Computed values

* B for Si in plane 3 (site 1, with 4 Si as neighbours) at a contact of amorphous Ti0.50Si0.50 on Si, sample 20: a tunnelling model on r2SCAN (unrelaxed) log10 of the specific contact resistivity in Ω·cm² -9.38